Computed values

ωB97M-V/SMD//B3LYP-D4 with no outer waters predicts that aqueous [Hf(C6H4O2)2(OH)2]²⁻ (distorted octahedral, singlet, ligand bound by 4 phenolic O; ligand, in any protonation state: catecholate) has a partial charge on Hf from IAO population analysis of 1.67 e, a mean intrinsic atomic orbital charge per catecholate ligand of -1.30 e, a mean q_IAO per OH ligand of -0.54 e and a maximum hydrogen IAO charge of 0.386 e.